Si(111), with one H on each top Si atom, ordered monolayer of the alkene C12H7F17 (Si-H* + R-CH=CH2 → Si-CH2CH2R*, R = 1H,1H,2H,2H-perfluorodecyl), 2.23 molecules per nm², 2 per cell | rev-vdW-DF2 (remark: this kind of calculation missed its lab check) | monolayer thickness (from the uncoated surface's top atom to the molecules', not counting H) 11.4 Å
clean (111) facet of Cu₂O, ordered monolayer of the carboxylic acid C7H5F9O2 (R-COOH → RCOO* + H*, R = 1H,1H,2H,2H-perfluorohexyl, H* on a surface anion), coverage 1.61 molecules nm⁻², 1 per surface cell | rev-vdW-DF2 (remark: this kind of calculation missed its lab check; a non-stoichiometric surface may be more stable; includes a rearrangement of the surface) | monolayer thickness (from the uncoated surface's top atom to the molecules', not counting H) 4.8 Å
clean alpha-Al₂O₃ (0001), ordered monolayer of the phosphonic acid C6H7O3P (R-PO(OH)2 → RPO3H* + H*, R = phenyl, H* on a surface anion), coverage 3.41 molecules nm⁻², 2 per surface cell | rev-vdW-DF2 (remark: this kind of calculation missed its lab check; protons moved, so the layer isn't quite the equation's product; includes a rearrangement of the surface) | monolayer thickness (from the uncoated surface's top atom to the molecules', not counting H) 7.2 Å
pristine anatase TiO₂(101), ordered monolayer of the sulfonic acid C4H10O3S (R-SO3H → RSO3* + H*, R = butyl, H* on a surface anion), coverage 5.17 molecules nm⁻², 2 per surface cell | rev-vdW-DF2 (remark: this kind of calculation missed its lab check) | monolayer thickness (from the uncoated surface's top atom to the molecules', not counting H) 7.5 Å
bare Cu(100), ordered monolayer of the carboxylic acid C9H18O2 (R-COOH → RCOO* + ½ H2, R = octyl), 5.26 molecules per nm², 2 per cell | rev-vdW-DF2 (remark: this kind of calculation missed its lab check) | monolayer thickness (from the uncoated surface's top atom to the molecules', not counting H) 11.4 Å
bare Mo(110) surface, ordered monolayer of the thiol C18H38S (R-SH → RS* + ½ H2, R = octadecyl), coverage 4.77 molecules nm⁻², 1 per surface cell | rev-vdW-DF2 (remark: this kind of calculation missed its lab check) | monolayer thickness (from the uncoated surface's top atom to the molecules', not counting H) 21.2 Å
clean (100) facet of TiN, ordered monolayer of the phosphonic acid C8H19O3P (R-PO(OH)2 → RPO3* + H2, R = octyl), coverage 4.48 molecules nm⁻², 2 per surface cell | rev-vdW-DF2 (remark: this kind of calculation missed its lab check) | monolayer thickness (from the uncoated surface's top atom to the molecules', not counting H) 10.8 Å
clean (001) surface of monoclinic HfO₂, ordered monolayer of the alcohol C18H38O (R-OH → RO* + H*, R = octadecyl, H* on a surface anion), coverage 2.53 molecules nm⁻², 2 per surface cell | rev-vdW-DF2 (remark: this kind of calculation missed its lab check) | monolayer thickness (from the uncoated surface's top atom to the molecules', not counting H) 11.1 Å
bare W(110) surface, ordered monolayer of the thiol C12H26S (R-SH → RS* + ½ H2, R = dodecyl), coverage 4.04 molecules nm⁻², 2 per surface cell | rev-vdW-DF2 (remark: this kind of calculation missed its lab check) | monolayer thickness (from the uncoated surface's top atom to the molecules', not counting H) 12.8 Å
bare Ru(0001), ordered monolayer of the thiol C11H25NS (R-SH → RS* + ½ H2, R = 11-aminoundecyl), 5.29 molecules per nm², 1 per cell | rev-vdW-DF2 (remark: this kind of calculation missed its lab check) | monolayer thickness (from the uncoated surface's top atom to the molecules', not counting H) 17.3 Å
clean (-111) surface of monoclinic ZrO₂, ordered monolayer of the thiol C8H18S (R-SH → RS* + H*, R = octyl, H* on a surface anion), coverage 4.51 molecules nm⁻², 2 per surface cell | rev-vdW-DF2 (remark: this kind of calculation missed its lab check; protons moved, so the layer isn't quite the equation's product) | monolayer thickness (from the uncoated surface's top atom to the molecules', not counting H) 9.3 Å
bare Ag(111) surface, ordered monolayer of the carboxylic acid C9H18O2 (R-COOH → RCOO* + ½ H2, R = octyl), coverage 5.56 molecules nm⁻², 2 per surface cell | rev-vdW-DF2 (remark: this kind of calculation missed its lab check) | monolayer thickness (from the uncoated surface's top atom to the molecules', not counting H) 11.9 Å
bare Co(0001) surface, ordered monolayer of the phosphonic acid C8H19O3P (R-PO(OH)2 → RPO3* + H2, R = octyl), coverage 3.17 molecules nm⁻², 1 per surface cell | rev-vdW-DF2 (remark: this kind of calculation missed its lab check) | monolayer thickness (from the uncoated surface's top atom to the molecules', not counting H) 9.3 Å
α-cristobalite SiO₂(101) surface with 4.9 single silanol groups per nm², ordered monolayer of the silanetriol C11H26O4Si (O-H* + R-Si(OH)3 → O-Si(OH)2R* + H2O, R = 11-hydroxyundecyl), coverage 4.9 molecules nm⁻², 2 per surface cell | rev-vdW-DF2 (remark: this kind of calculation missed its lab check; the silanes aren't cross-linked) | monolayer thickness (from the uncoated surface's top atom to the molecules', not counting H) 15.8 Å